- Mg3Rh3CuZn2 in P-62m: r2SCAN interband ε2 (0.5 eV) 39, interband ε2 (0.75 eV) 36, interband ε2 (1 eV) 39, interband ε2 (1.25 eV) 24, interband ε2 (1.5 eV) 19, interband ε2 (2 eV) 12
- Li8Zn2Ge3 in R-3c: r2SCAN interband ε2 (0.5 eV) 3.6, interband ε2 (0.75 eV) 1.3, interband ε2 (1 eV) 0.98, interband ε2 (1.25 eV) 2.9, interband ε2 (1.5 eV) 5.9, interband ε2 (2 eV) 9.7